compound  space group  case  theory  remark  result  observed
SrAl2Te4  No. 125  (110) plane strained biaxially by -2%  HSE06  -  computed band gap 2.02 eV  -
TiTaCr4  No. 216  -  r2SCAN  -  lattice constant a 6.856 Å; density 9.004 g/cm³; mean distance to the nearest neighbour 2.563 Å; shortest distance from Ti to its first shell of neighbours 2.842 Å; longest distance from Ti to its first shell of neighbours 2.969 Å  -
GaSiIO6  P312  -  LDA  -  hole mass (harmonic mean over directions) 0.923 m_e  -
Rb2SeBr4  No. 139  +2% (110) biaxial strain, out-of-plane dimension fixed  PBEsol  -  energy relative to the unstrained cell 2.041 meV/atom; mean in-plane stress, positive in tension 0.417 GPa  -
Y3TiO  Pm-3m  on the lattice of Y3ZrO  PBEsol  -  density of states within about 0.2 eV of the Fermi level 1.420 states/eV per atom; Drude plasma energy (mean over directions) 2.906 eV; resistivity times mean free path, ρλ (mean over directions) 14.30 10⁻¹⁶ Ω m²  -
BeCd4Te5  No. 82  -  mBEEF  -  electron effective mass 0.12 electron masses  -
Sn2Ge3S2Se3  R3m  -  r2SCAN  without LO-TO splitting  highest zone-center phonon 260 cm⁻¹  -
wurtzite silicon carbide  -  +1.2% uniaxial strain parallel to [1-100]  evGW0@r2SCAN  -  computed smallest direct gap 5.154 eV  unstrained SiC (cubic, F-43m): smallest direct gap 6.0 eV (300 K)
WTi4C5  No. 87  -  PET-OMAD-S (machine-learned potential)  -  shear modulus (Hill average) 170.9 GPa; Young's modulus (Hill average) 424.0 GPa; elastic constant C11 540.5 GPa; elastic constant C12 151.2 GPa; elastic constant C13 119.7 GPa; elastic constant C33 585.3 GPa  -
YScIn2N4  P4mm  +2% biaxial strain in the (001) plane  HSE06  -  volume 13.1 Å³ per atom  -
Y2CoCuC  No. 123  -  HSE06  -  computed band gap 0.00 eV  -
B2Al2PAs3  Cm  -  PET-OMat-S+D3(BJ) (machine-learned potential)  -  elastic Debye temperature 510.3 K  -